Simulation summary

harmonic transition-state theory on r2SCAN+rVV10//rev-vdW-DF2 run on dissociation of adsorbed N2H4 into 2 adsorbed NH2 on Mo(110) at an I precoverage of 6.2 nm⁻², 1.12 nm² cell (remark: the same calculation in rev-vdW-DF2 missed its lab check on clean surfaces' barriers; any barrier to entering the layer is left out; only an estimate, as no saddle converged) finished: log10 of the reactive uptake coefficient at 300 °C, excluding site blocking by the layer = -0.5
harmonic transition-state theory on rev-vdW-DF2 run on Ru(dmpd)2* → Ru(CH3C(CH)CHC(CH2)CH3)(dmpd)* + H* on Ru(0001) + 3.8 NH/nm², 1.59 nm² cell, dmpd: 2,4-dimethylpentadienyl (remark: this method missed its lab check on clean surfaces' barriers; any barrier to entering the layer is left out; may be too fast, as any rise to the separated fragments isn't counted) finished: log10 of the reactive uptake coefficient at 300 °C, excluding site blocking by the layer = 0.0